CuIn3P2Te2 in No. 115 | HISS | electron effective mass m* 0.10 m₀